## a-SiO2 with an OH site density of 4.1 sites/nm², reaction O-H* + MoO2Cl2 → O-MoO2Cl* + HCl at a full inhibitor layer of hexamethyldisilazane (bound by SiMe3(NHSiMe3) + H* → SiC3H9* + SiC3H11N; 2.8 per nm²), less one molecule per cell,, supercell area of 1.45 nm²
r2SCAN+rVV10 results
remark: one patch of a glass that a learned potential made; the slab has a lower form
transition-state H–Cl distance (reacting atoms): 1.51 Å
transition-state Mo–O distance (reacting atoms): 2.05 Å
transition-state O–H distance (reacting atoms): 1.27 Å
transition-state Mo–Cl distance (reacting atoms): 2.78 Å

## H-covered InP(001)-2×2, neutral Te atom on P's site, one hydrogen atom per dimer, 1.39 nm² surface cell
HSE06-D3(BJ)//r2SCAN+rVV10 results
remark: r2SCAN+rVV10 missed its lab check; includes a rearrangement of the surface
segregation energy from the ninth atomic layer to the top atomic layer (a covered site) (negative if favourable): -0.20 eV